Computed values

Crystal & Space group & Theory & Holes' distance to the next band at their edge [eV] \\
\hline
Sn2OF2 & C2/m & a calculation of effective masses (r2SCAN on HSE06's structure, without spin-orbit coupling) & 0.54 \\
Zr3GeO8 & I-42m & a calculation of effective masses (r2SCAN on HSE06's structure, without spin-orbit coupling) & 0.00 \\
Li2GaGeO3N & Pmn21 & a calculation of effective masses (r2SCAN on HSE06's structure, without spin-orbit coupling) & 0.17 \\
LiZn2GeO3N & Pmn21 & a calculation of effective masses (r2SCAN on HSE06's structure, without spin-orbit coupling) & 0.08 \\